Formula	Symmetry	System	Method	Remark	Equilibrium activation energy Q for diffusion via Ru vacancies in the Ru-rich limit, measured from its lowest-energy site [eV]	Activation energy for Al-vacancy-mediated diffusion at equilibrium under Ru-rich conditions, referenced to the most stable site [eV]	Activation energy for Ru-vacancy-mediated diffusion at equilibrium under Al-rich conditions, referenced to the most stable site [eV]	Equilibrium activation energy Q for diffusion via Al vacancies in the Al-rich limit, measured from its lowest-energy site [eV]
Al3 Ru2	I4/mmm	Ga in solid solution, rich limits set by the pure elements or spontaneous vacancies, ignoring other compounds	r²SCAN	this method missed its lab check; this route is in doubt	8.04	2.89	3.66	4.89